We ran r²SCAN on monoclinic Na2Pr4O2Cl9 (space group P2_1/m) and found that its mean Bader charge (Na) is 0.90 e, its mean Bader charge (Pr) is 2.04 e, its mean Bader charge (O) is -1.39 e and its mean Bader charge (Cl) is -0.80 e.
When cubic Sc2AgIn intermetallic (space group Fm-3m) is calculated with r²SCAN, the bulk modulus is 82 GPa.
We ran r²SCAN on K2IrOs3O12 (space group C2) and found that its field gradient Vzz (K) is -0.47 ×10²¹ V/m², its field gradient's asymmetry (K) is 0.93, its quadrupole coupling size (K) is 0.686 MHz and its highest NQR line (K) is 0.389 MHz.
We ran r²SCAN on hexagonal CaAu9Bi2 intermetallic (space group P6_3/mmc) and found that its states at the Fermi level is 0.31 per eV per atom.
We ran r²SCAN on monoclinic zirconium cobalt silicide Zr2Co2Si (space group C2/c) and found that its mean Bader charge (Zr) is 1.46 e, its mean Bader charge (Co) is -1.19 e and its mean Bader charge (Si) is -0.54 e.
When orthorhombic La5Sn intermetallic (space group Cmmm) is calculated with r²SCAN, the states at the Fermi level is 1.22 per eV per atom.
We ran r²SCAN on trigonal NaLa(SO4)2·H2O (space group P3_121) and found that its distance to the next valence band is 0.00 eV.
When cubic francium lutetium silver fluoride Fr2LuAgF6 (space group Fm-3m) is calculated with HSE, the calculated least direct gap is 5.40 eV, the calculated band gap with spin-orbit coupling is 5.05 eV and the calculated least direct gap with spin-orbit coupling is 5.31 eV.